## Wulff shape of monoclinic (P21/c) ZrO2, with water at a chemical potential of -1.5 eV from a free molecule's energy at 0 K, built from the faces (-101), (-111), (001), (010), (011), (100), (101), (110), (111)
r²SCAN+rVV10 results
remark: not checked against measurements
(001) facet share of the total surface area: 10 %